With r²SCAN+rVV10, we obtain for La2BiN (space group P4/nmm) a heat of formation of -1.52 eV/atom.